Calculations on N on B's site next to N on B's site in h-BN in P63/mmc (at the measured lattice, charge -1, spin 1/2, about C1 symmetry, nucleus: B with 3 N at 1.45 to 1.48 Å, 2.49 Å from the atom with the most spin) with HSE06 (remark: a lower, rearranged state exists; in a test radical the isotropic part was over 25% off the all-electron value) yield an A(¹¹B) principal value (smallest in magnitude) of 6.72 MHz, an intermediate-magnitude principal value of the ¹¹B hyperfine tensor of 9.30 MHz, a largest-magnitude principal value of the ¹¹B hyperfine tensor of 14.9 MHz and a core polarisation term of the ¹¹B isotropic HFCC of -3.56 MHz.